Computed values

We ran DFT-r2SCAN on trigonal AcCrPuO6 in P-31c, trigonal and found that its absolute value of the spin moment μS at the Cr site (SOC included) is 2.22 Bohr magnetons, its absolute value of the spin moment μS at the Pu site (SOC included) is 2.17 Bohr magnetons and its net spin moment with SOC is 4.84 μB per formula unit.